Calculated properties

Task: estimate the r²SCAN result for K3ScSi2O7 in P63/mmc.
Answer: maximum polar LO phonon wavenumber 1091 1/cm

Q: What does r2SCAN+SOC give for n-type conduction in HoMgIn in P-62m (remark: The undoped crystal's own electrons and holes change the coefficient by 10 μV/K or more up to 10²¹ per cm³ at 300 K, up to 10²¹ at 600 K and up to 10²¹ at 900 K, and the second set's often at heavier doping and lower temperature too. Those values hang on the overlap, and on giving electrons and holes the same relaxation time. r2SCAN can close a real gap. In the DFT code and without spin-orbit coupling, HSE06 gives these bands no gap)?
A: The thermoelectric power at 600 K and a carrier density of 1e+18 cm⁻³ is -26 μV/K, the thermoelectric power at 600 K and a carrier density of 1e+19 cm⁻³ is -26 μV/K, the thermoelectric power at 600 K and a carrier density of 1e+20 cm⁻³ is -27 μV/K and the thermoelectric power at 600 K and a carrier density of 1e+21 cm⁻³ is -30 μV/K.

Q: What does r2SCAN+SOC give for positive charge carriers (holes) in Sr2BiGaO6 in I4/m (remark: The undoped crystal's own electrons and holes change the coefficient by 10 μV/K or more up to 10¹⁹ per cm³ at 900 K, and the second set's often at heavier doping and lower temperature too. Those values hang on the gap, and on giving electrons and holes the same relaxation time. r2SCAN usually makes a gap too narrow. HSE06 gives these bands a gap of 1.80 eV)?
A: The thermoelectric power at room temperature and a carrier density of 1e+18 cm⁻³ is 749 μV/K, the thermoelectric power at room temperature and a carrier density of 1e+19 cm⁻³ is 550 μV/K, the thermoelectric power at room temperature and a carrier density of 1e+20 cm⁻³ is 352 μV/K and the thermoelectric power at room temperature and a carrier density of 1e+21 cm⁻³ is 160 μV/K.

Q: What does r2SCAN+rVV10 give for Na2H2P2O6·6H2O in C2/c?
A: The high-frequency edge of the phonon DOS is 3645 1/cm, the maximum ωLO(Γ) is 3645 1/cm, the mean phonon frequency is 1008 1/cm, the Debye temperature θD from the average phonon frequency is 1934 K, the largest gap in the phonon spectrum is 932 1/cm and the zero-point energy correction is 187.5 meV atom⁻¹.